Calculated properties

When an Al atom (bonded to 4 O at 1.71 to 1.81 Å; 2.5 Å from the defect's centre; 4.2 Å into the amorphous Al2O3 from the interface at the N face (000-1) of Al0.25Ga0.75N) at an O vacancy (charge +1; spin moment 1 μB; 3.2 Å into the amorphous Al2O3 from the interface at the N face (000-1) of Al0.25Ga0.75N) in a stack of Al$_{2}$O$_{3}$ on (0001)-oriented Al$_{0.25}$Ga$_{0.75}$N is calculated with PBEsol ΔSCF on HSE06 geometries (remark: atoms' shifts narrowly missed their lab check; one small model of the interface; the glass has partly ordered; the frozen core made Al's shifts 12% off in test molecules), the contribution of initial-state effects to the aluminum 2p XPS shift compared with the same atom without the defect is 0.28 eV and the final-state contribution to the Al 2p core-level shift relative to the same atom without the defect is -0.14 eV.